Simulation summary

* wurtzite GaN (P63mc), Zn on Ga's site next to Zn on Ga's site, charge 0, spin 1, about Cs symmetry, nucleus: Ga with 4 N at 1.93 to 1.94 Å, 1.93 Å from the atom with the most spin: DD-PBE0 on HSE06 geometries (remark: probably depends on the cell's size) quadrupole coupling eQVzz/h of ⁶⁹Ga 3.78 MHz, net spin on the atom (in its Voronoi cell) -0.004 electrons
* beta-gallium(III) oxide (C2/m, no. 12), S on the O site, charge +1, spin 1/2, on the O site with 3 Ga at a mean 1.91 Å, about C1 symmetry, nucleus: Ga with 5 O at 1.92 to 2.12 Å and 1 S at 2.32 Å, 2.32 Å from the atom with the most spin: r2SCAN on HSE06 geometries (remark: this charge is never the stable one; the sign means little, as η is near 1) quadrupole coupling eQVzz/h of ⁶⁹Ga 8.96 MHz